First-principles data

HSE06 hybrid DFT gives the (Sn_In + V_P) complex in InP (indium(III) phosphide) (charge +1, spin 1/2, about Cs symmetry, nucleus: In with 4 P at 2.55 to 2.57 Å, 7.22 Å from the atom with the most spin) (remark: this charge is never the stable one; rough, as it's sensitive to the k-mesh; the isotropic part lacks core polarization) a smallest-magnitude principal value of the ¹¹⁵In hyperfine tensor of 46.6 MHz, a principal ¹¹⁵In hyperfine coupling constant of intermediate magnitude of 47.4 MHz and a principal ¹¹⁵In hyperfine coupling constant of largest magnitude of 54.6 MHz.

HSE06 hybrid DFT predicts that the (Al_In + Mo_In) complex in bixbyite indium(III) oxide (charge +2, spin 1/2, on the In site with 6 O at a mean 2.18 Å and the In site with 6 O at a mean 2.19 Å, about C1 symmetry, nucleus: In with 6 O at 2.11 to 2.28 Å, 3.38 Å from the atom with the most spin) (remark: the isotropic part lacks core polarization) has a smallest-magnitude principal value of the ¹¹⁵In hyperfine tensor of 210 MHz, a principal ¹¹⁵In hyperfine coupling constant of intermediate magnitude of 210 MHz and a principal ¹¹⁵In hyperfine coupling constant of largest magnitude of 226 MHz.